| Crystal | Symmetry | System | Method | Remark | Shortest nearest-neighbor distance [Å] |
|---|---|---|---|---|---|
| Cu7Al3 | C2/m | - | DFT (PBEsol) | - | 2.503 |
| SrNi₂In₂ | C2/m | - | r2SCAN meta-GGA | - | 2.437 |
| WCr₅ | C2/m | - | r2SCAN meta-GGA | - | 2.426 |
| Mg₂BN₂Br | C2/c | - | HSE06 hybrid DFT | - | 1.334 |
| La₂PdIn₂ | C2/m | - | r2SCAN meta-GGA | - | 2.731 |
| double perovskite Ca₂ScOsO₆ | - | - | HSE06 hybrid DFT | not the ground state | 1.954 |
| Mg₃Hf₂TiN₆ | C2/m | - | HSE06 hybrid DFT | - | 2.098 |
| MnFeCoNi | P3m1 | (112̄0) surface, film thickness 4.9 Å | DFT (PBEsol) | - | 2.297 |
| TaNbO₅ | P2₁/m | - | r2SCAN meta-GGA | - | 1.788 |
| Pb₂O₃ (dilead trioxide) | P2₁/c | - | r2SCAN meta-GGA | - | 2.114 |
| LaSc₂Rh₉ | C2/m | - | DFT (PBEsol) | - | 2.553 |
| AgZn₄ | C2/m | - | r2SCAN meta-GGA | - | 2.675 |
| Cs2OsO2F4 | C2/m | - | HSE06 hybrid DFT | - | 1.723 |
| monoclinic NiCo₂Se₄ | - | - | r2SCAN meta-GGA | - | 2.336 |
| NaVF4 | P21/c | - | HSE06 hybrid DFT | - | 1.864 |
| ordered SrS₀.₂₅Se₀.₇₅ | P2/c | - | HSE06 hybrid DFT | - | 3.055 |
| Ru5Rh | Cm | - | r2SCAN meta-GGA | - | 2.616 |
| MgRuO4 | P21/c | - | r2SCAN meta-GGA | - | 1.832 |
| K₂PbSSe | P2₁/m | - | HSE06 hybrid DFT | - | 2.561 |
| SbAlTe₃ | P2₁/m | - | r2SCAN meta-GGA | - | 2.544 |
| ordered Ge₀.₇₅Si₀.₂₅C | Cm | - | DFT (PBEsol) | - | 1.570 |
| ordered Hf₀.₅Zr₂.₅C₂ | C2/m | - | r2SCAN meta-GGA | - | 2.245 |
| half-Heusler HoNiBi | - | (110) surface, film thickness 4.5 Å | DFT (PBEsol) | doubtful | 2.484 |
| In₃BAs₂Sb₂ | Cm | - | r2SCAN meta-GGA | - | 2.084 |
| Au₆Ag₅Sn | C2/m | - | r2SCAN meta-GGA | - | 2.884 |
| Sn₅S₆ | C2/m | - | r2SCAN meta-GGA | - | 2.566 |
| RuPS | P21/c | - | HSE06 hybrid DFT | - | 2.206 |
| Rh₃Ni₇ | C2/m | - | DFT (PBEsol) | - | 2.494 |
| La₈AuZn₂ | C2/m | - | r2SCAN meta-GGA | - | 3.022 |
| AgGaOS | P2₁/c | - | DFT (PBEsol) | - | 1.865 |
| Cu₂HfSe₂Te | C2/m | - | HSE06 hybrid DFT | - | 2.441 |
| Ba₄Sr₂Ca₃ | C2/m | - | r2SCAN meta-GGA | - | 4.035 |